Computed values

| compound | symmetry | theory | ⟨d⟩ from the Co site to its 4 NNs [angstrom] |
|---|---|---|---|
| CoRuBr6 | C2/m | r2SCAN+rVV10 | 2.407 |